r2SCAN gives Ga7AsSb6 (space group R3m) a density of states within about 0.4 eV of the Fermi energy of 0.043 states/eV per atom.